Within r2SCAN+rVV10, a single In adatom on monolayer 1T-ZrS2 (remark: may depend on the cell and k-mesh) is found to have a minimum adatom–S distance in the ground-state adsorption geometry of 2.88 Å, a height above the topmost atom of the clean surface at the most stable adsorption site of 1.96 Å, a q_Bader at the most stable adsorption site of 0.75 e and an unsigned Hirshfeld spin moment of the adatom in its ground-state adsorption site of 0.00 μ_B. a single Mn adatom on monolayer WS2 under 3% of biaxial tension was studied in r2SCAN+rVV10 (remark: may depend on the cell and k-mesh; functionals disagree on its spin), where its minimum adatom–S distance in the ground-state adsorption geometry equals 2.55 Å, its height above the topmost atom of the clean surface at the most stable adsorption site equals 1.67 Å, its q_Bader at the most stable adsorption site equals 0.76 e and its unsigned Hirshfeld spin moment of the adatom in its ground-state adsorption site equals 5.40 μ_B. Within r2SCAN+rVV10, one Au adatom on monolayer MoS2 stretched biaxially by 1.5% is found to have a shortest adatom–S bond length at the saddle point of the hop with the lowest activation energy of 2.59 Å, a vertical distance above the clean surface's outermost atom at the saddle of the minimum-barrier hop of 1.99 Å, a Bader charge at the transition state of the lowest-barrier hop of 0.03 e and a magnitude of the adatom's Hirshfeld magnetic moment (spin only) at the easiest hop's transition state of 0.53 μ_B.